Formula, Space group, Method, Remark, Result
CaFeMnP₂, I4̄m2, PBEsol, -, mass density 5.007 g/cm³; ⟨dNN⟩ 2.356 angstrom; lattice parameter a 3.825 angstrom; c 9.649 angstrom; mean distance d_avg of the 4 nearest atoms from the Fe site 2.190 angstrom
ordered Sc₀.₂₅Ga₀.₂₅Al₀.₅N, Pmm2, PET-OMat-S (machine-learned potential), -, "shear modulus (VRH average) 79.65 GPa; Young's modulus (Voigt–Reuss–Hill average) 206.2 GPa; polycrystalline Poisson's ratio ν (Hill average) 0.295; longitudinal acoustic velocity (polycrystalline average) 8.347 km s⁻¹; speed of sound (shear waves, polycrystal) 4.503 km s⁻¹; Debye temperature from elastic wave velocities 656.0 K"
Co₂ZnGe₂, P3̄m1, r²SCAN, -, "near-Fermi-level density of states (DOS, window half-width ≈ 0.2 eV) 0.603 states/eV per atom; free-carrier plasma energy averaged over all directions 4.659 eV; bare in-plane plasma frequency ωp,ab 5.145 eV; unscreened plasma frequency along c 3.488 eV; ρ0λ averaged over transport directions 10.33 10⁻¹⁶ Ω m²; ρ0λ within the basal plane 8.195 10⁻¹⁶ Ω m²"
MgMoF₆, R3̄, HSE06, doubtful, computed band gap Eg 2.08 eV